DFT results

At the PBE+U level, cubic Mn$_{7}$SrO$_{12}$ shows a total magnetic moment per atom of 1.35 Bohr magnetons per atom.

At the r²SCAN level, fcc cobalt shows a total magnetic moment per atom of 1.84 Bohr magnetons per atom. Experimentally, it has a saturation moment per atom of 1.7 μB (close-packed cubic).

At the r²SCAN level, PdFe$_{7}$ in Cmmm (+2% uniaxial strain along [100]) shows a total magnetic moment per atom of 2.42 Bohr magnetons per atom.

At the LDA level, Fe$_{2}$Th in Fd-3m (spins ferromagnetic) shows a total magnetic moment per atom of 0.78 Bohr magnetons per atom.

At the PBE+D3(BJ) level, VAlAs$_{2}$I$_{2}$ in Cm shows a total magnetic moment per atom of 0.15 Bohr magnetons per atom.

According to PBE, goethite (HFeO$_{2}$) (+1% uniaxial strain along [100]) has a total magnetic moment per atom of 0.00 Bohr magnetons per atom.

According to PBEsol, PtCo$_{4}$Ge in P-6m2 (on the lattice of Co4NiGe) has a total magnetic moment per atom of 0.78 Bohr magnetons per atom.

According to RPBE, Heusler MnRu2Si in Fm-3m (+3% biaxial strain in the (001) plane, other dimensions held) has a total magnetic moment per atom of 0.76 Bohr magnetons per atom.

According to r²SCAN, Ni$_{2}$CoFe$_{3}$ in C2/m (+2% uniaxial strain along [001]) has a total magnetic moment per atom of 1.92 Bohr magnetons per atom.

At the RPBE level, AlCoLa$_{2}$O$_{6}$ in P4/mmm shows a total magnetic moment per atom of 0.08 Bohr magnetons per atom.

According to LDA, GaFe$_{3}$Mn$_{3}$Ge in P4mm (+2.25% biaxial strain in the (001) plane) has a total magnetic moment per atom of 1.71 Bohr magnetons per atom.

According to rev-vdW-DF2, MoTiZr$_{2}$S$_{8}$ in P2/m (on the lattice of Zr2TiMoSe8) has a total magnetic moment per atom of 0.09 Bohr magnetons per atom.

According to PBE0, zinc ferrite (ZnFe$_{2}$O$_{4}$) in I4$_{1}$/amd (on the lattice of CdFe2O4) has a total magnetic moment per atom of 0.00 Bohr magnetons per atom.

At the PBEsol level, Ni$_{2}$PtFe in Pmma shows a total magnetic moment per atom of 1.18 Bohr magnetons per atom.

At the PBEsol level, Mn2NiHgAl4 in Pmmm (on the lattice of Mn2NiZnAl4) shows a total magnetic moment per atom of 0.46 Bohr magnetons per atom.

According to PW91, Sn$_{6}$PrLu in P4/mmm has a total magnetic moment per atom of 0.30 Bohr magnetons per atom.

At the PBEsol level, α′-FeCo (-2% uniaxial strain along [110]) shows a total magnetic moment per atom of 2.21 Bohr magnetons per atom. Experiment gives unstrained FeCo (Pm-3m) a saturation moment per atom of 2.42 μB (ordered alloy).

At the HSE06 level, Mn$_{2}$SSe in P3m1 (remark: not the ground state) shows a total magnetic moment per atom of 2.50 Bohr magnetons per atom.

According to r²SCAN, alpha-cobalt sulfate (at 1.5 GPa) has a total magnetic moment per atom of 0.50 Bohr magnetons per atom.

According to PBE, barium iron niobate (Ba$_{2}$FeNbO$_{6}$) in Amm2 has a total magnetic moment per atom of 0.42 Bohr magnetons per atom.

According to r²SCAN, Gd$_{2}$SiWO$_{8}$ in I-4 has a total magnetic moment per atom of 1.17 Bohr magnetons per atom.

At the PBE+U level, Ta$_{2}$Gd$_{2}$O$_{7}$Cl$_{2}$ in C2/m shows a total magnetic moment per atom of 1.08 Bohr magnetons per atom.

According to PBEsol, MnS in P63/mmc (remark: not the ground state) has a total magnetic moment per atom of 1.00 Bohr magnetons per atom.

At the PBE+U level, BaCo3Mn4O12 in Im-3 shows a total magnetic moment per atom of 1.05 Bohr magnetons per atom.